Formula, Case, Theory, Remark, "O 1s binding energy shift in the initial-state approximation, relative to the O mean in the pristine film [eV]", "Initial-state contribution to the O 1s binding energy shift, referenced to the same atom with no defect present [eV]"
amorphous InGaZnO4 (cooled at 270 K/ps), "O atom (bonded to 2 Ga and 2 Zn; 2.61 Å from the defect) at interstitial H (charge +1; as a hydroxyl; nearest metals Ga at 2.3 Å, In at 2.5 Å, Ga at 2.5 Å, Zn at 2.6 Å and Ga at 2.7 Å)", r²SCAN, "not checked against measurements; a learned potential made the glass; without the cell's charged background, about 0.2 eV higher per unit of positive charge; with the core hole its sign may differ", 0.95, 0.14